Calculated properties

## orthorhombic LiCaBi (Pnma, No. 62)
HSEsol results
calculated band gap: 0.97 eV